Compound, Theory, Remark, Enthalpy barrier at 298 K with respect to the free reactants on the doublet potential energy surface [kJ mol⁻¹]
gas-phase abstraction Mo((CH3)3CN)2(N(CH3)2)2 + CH3 → Mo((CH3)3CN)2(CH3NCH2)(N(CH3)2) + CH4, PBE0-D3(BJ)//ωB97X-D3(BJ), the same calculation in ωB97M-V missed its lab check on activation energies, 13.8